Q: What does LAK on r²SCAN geometries give for an O atom (bonded to 3 In and 1 Ga; to 2 In and 1 Ga without the defect; 2.97 Å from the defect) at interstitial H (charge -1; as H on metal; nearest metals Ga at 1.6 Å, In at 2.1 Å, In at 2.7 Å, Zn at 3.3 Å and In at 3.4 Å) in amorphous InGaZnO4 (remark: such values missed their lab check; a learned potential made the glass; usually not the lowest form at this charge)?
A: The ¹⁷O quadrupole coupling C_Q (eQV_zz/h) is 3.11 MHz.